Calculated properties

Cd2GeSiBi4 in I-4 by r²SCAN (remark: without LO-TO splitting) => highest optical phonon frequency at Γ 288 cm-1
rhombohedral CoHfNiSi<sub>3</sub> in R3m, +0.5% biaxial strain in the (0001) plane by r²SCAN => lattice strain Δd/d<sub>0</sub> of the (0001) planes -0.451 %
trigonal Al<sub>6</sub>As<sub>5</sub>Sb in P3m1 by r²SCAN => calculated bandgap energy 0.83 eV
tetragonal NiTa in P4/nmm, -0.75% biaxial strain in the (001) plane by LDA => DOS within ~0.2 eV of E<sub>F</sub> 0.560 states/eV per atom, Fermi velocity averaged over the Fermi surface 4.458 10⁵ m/s, E<sub>strain</sub> 1.374 meV atom⁻¹, avg. in-plane stress (+ = tension) -2.265 GPa
V3Pd2 in I4/mmm by r²SCAN => DOS within ~0.2 eV of E<sub>F</sub> 0.838 states/eV per atom
trigonal GeSiSn in P-3m1, +3.6% shear strain between [11-20] and [1-100] by vdW-DF3-opt2 => DOS within ~0.2 eV of E<sub>F</sub> 0.049 states/eV per atom
orthorhombic N<sub>3</sub>ScW in Pmc2<sub>1</sub> by GGA-PBEsol => average electron effective mass 0.52 mₑ
trigonal AsHgP in P3m1 by GGA-PBEsol => stiffness matrix element C44 1.69 GPa, Hill-averaged Poisson ratio 0.290